Simulation summary

compound & case & method & remark & log10 of the backward rate constant (s⁻¹) at 250 °C & log10 of the reaction probability at 250 °C \\
\hline
bare ruthenium(0001) & reaction HfCp2Me2 → Hf(C5H5)Me2* + C5H5* (HfCp2Me2 = bis(cyclopentadienyl)dimethylhafnium), 1.01 nm² periodic slab, gas held at 10 Pa & transition-state theory on rev-vdW-DF2//r2SCAN+rVV10 & this method missed its lab check on sticking probabilities; a higher saddle may lie on the way & -2.0 & 0.0 \\